Simulation summary

Pb6SSe2Te3 (#12) by DFT-PBEsol → volume 30.3 Å³/atom
sodium ferrite (#12), +2% strain applied along the [001] axis by DFT-r2SCAN (remark: doubtful) → energy relative to the unstrained cell 2.061 meV/atom, uniaxial stress, positive in tension 3.356 GPa